Computed values

Compound & Space group & System & Theory & Calculated band gap [eV] & experiment \\
\hline
PdGeBi & C2/m & - & TM & 0.00 & - \\
Ca-Ag compound Ca$_{5}$Ag & P4/mmm, No. 123 & (110) face, 5.3 Å film & r2SCAN meta-GGA & 0.00 & - \\
Mn$_{2}$Co$_{4}$AlSi (manganese cobalt aluminum silicide) & C2/m, No. 12 & - & HSE06 hybrid DFT & 0.00 & - \\
NbTi$_{2}$C$_{3}$ (niobium titanium carbide) & P-3m1, No. 164 & - & r²SCAN+SOC & 0.00 & - \\
Lu$_{2}$KCsP$_{2}$O & I4mm, No. 107 & - & HSE06 hybrid DFT & 0.97 & - \\
Rb$_{2}$TeO$_{2}$F$_{4}$ (101) & I4/m, No. 87 & 20.4 Å film & r2SCAN meta-GGA & 4.09 & - \\
Zr-Nb-In compound Zr$_{2}$NbIn & P4/mmm, No. 123 & (110) face, 9.9 Å film & HSE12s+SOC & 0.00 & - \\
TaNb$_{2}$B$_{4}$ (tantalum niobium boride) & Immm, No. 71 & - & r2SCAN meta-GGA & 0.00 & - \\
NbNi2Sn & Fm-3m & - & DFT-LDA & 0.00 & band gap = 0 eV (Heusler, a metal, no gap) \\
Ba$_{3}$Zn$_{2}$P$_{4}$ (barium zinc phosphide) & C2/m, No. 12 & (010) face, 8.6 Å film & r2SCAN meta-GGA & 0.38 & - \\
TiTaZnC & R3m & - & GAM & 0.00 & - \\
Cr-Zn compound CrZn$_{8}$ & I4/mmm, No. 139 & - & PBEsol+DMFT & 0.00 & - \\
AlInCu$_{2}$S$_{3}$Se & P1, No. 1 & - & DFT-LDA & 0.54 & - \\
Nb-Cu-Al compound NbCuAl & I4mm, No. 107 & (110) face, 16.2 Å film & HSE06 hybrid DFT & 0.00 & - \\
Hf-Pt compound HfPt$_{2}$ & I4/mmm, No. 139 & (110) face, 12.1 Å film & DFT (PBEsol) & 0.00 & - \\
CaNbB$_{4}$ (calcium niobium boride) & P6/mmm, No. 191 & (11-20) face, 4.6 Å film & SOGGA & 0.00 & - \\
Rb$_{4}$GaI$_{5}$ (rubidium gallium iodide) & I4, No. 79 & - & DFT-LDA & 3.29 & - \\
Zr-Pt-Ga compound Zr$_{2}$Pt$_{2}$Ga & C2/c, No. 15 & (100) face, 8.8 Å film & HSEsol & 0.00 & - \\
V$_{2}$Se$_{3}$ (vanadium selenide) & P2$_{1}$/m, No. 11 & (010) face, 6.5 Å film & HSE06 hybrid DFT & 0.00 & - \\
Co-In compound CoIn$_{2}$ & Fddd, No. 70 & - & HSE06 hybrid DFT & 0.00 & - \\
Mg-La-Y compound MgLa$_{2}$Y & I-4m2, No. 119 & (100) face, 12.3 Å film & DFT (PBEsol) & 0.00 & - \\
Cd$_{3}$S$_{2}$Te (010) & Fdd2, No. 43 & 6.4 Å film & HSE06 hybrid DFT & 2.59 & - \\
LiNbO$_{2}$ (lithium niobium oxide) & R3m, No. 160 & (11-20) face, 5.8 Å film & HSE06 hybrid DFT & 0.70 & - \\
Co$_{4}$CuSe$_{8}$ (cobalt copper selenide) & F-43m, No. 216 & (001) face, 14.6 Å film & r²SCAN+rVV10 & 0.00 & - \\